Simulation summary

Q: What does LAK on r2SCAN geometries give for an In atom (neighbours O at 2.09, 2.15, 2.17 and 2.19 Å; nearest metal Zn at 2.91 Å; 2.23 Å from the defect) at an O vacancy (charge +1; the missing O was bonded to 1 In, 1 Ga and 1 Zn; nearest metals Ga at 1.7 Å, In at 2.2 Å, Zn at 3.0 Å, Zn at 3.4 Å and Zn at 3.8 Å) in amorphous InGaZnO4 of low density (5.24 g/cm³) (remark: not checked against measurements; a learned potential made the glass; the isotropic part lacks core polarization; this form is never the stable one in HSE06)?
A: The A_iso(¹¹⁵In) is 425 MHz, the principal value of A(¹¹⁵In) with the smallest magnitude is 383 MHz, the middle eigenvalue of the In-115 hyperfine matrix (ordered by magnitude) is 386 MHz and the principal ¹¹⁵In hyperfine coupling constant of greatest magnitude is 505 MHz.